Ni$_{2}$Na$_{2}$Si$_{2}$O$_{7}$ (#40)
functional: PBE+U
largest single-site spin moment (m$_{max}$): 1.810 Bohr magnetons

Rb3Mn2O4 (Cmcm)
functional: PBE+U
largest single-site spin moment (m$_{max}$): 3.680 Bohr magnetons

Mn2PBr (P3m1)
functional: HSE06
largest single-site spin moment (m$_{max}$): 4.037 Bohr magnetons

Ti$_{3}$VO$_{8}$ (titanium vanadium oxide) (#65)
functional: PBE
largest single-site spin moment (m$_{max}$): 0.837 Bohr magnetons